compound; symmetry; case; method; remark; result
amorphous SiO2 with 4.1 OH/nm²; -; "reaction [C2H2N3]* + Mo(CO)6 → [C2H2N3]Mo(CO)5* + CO at a full inhibitor layer of 1,2,4-triazole (bound by triazole + OH* → C2H2N3* + H2O; 3.4 per nm²), less one molecule per cell,, surface cell area 1.45 nm², p = 10 Pa"; transition-state theory on r2SCAN+rVV10; "not checked against measurements; one patch of a glass that a learned potential made; the slab has a lower form; with estimated vibrations"; "Arrhenius activation energy of desorption of the gaseous product (250 °C) 0.23 eV; log10 of the prefactor of desorption of the gaseous product in s⁻¹ (250 °C) 13.5; log10 of the rate constant of desorption of the gaseous product in s⁻¹ (250 °C) 11.3"
Ru2Al3; I4/mmm; interstitial Al; PBEsol + defect scattering theory; "not checked against measurements; may not be converged with the cell's size; a host atom left its site as it relaxed"; residual resistivity in the dilute limit (averaged over directions) 24.9 μΩ cm per at.%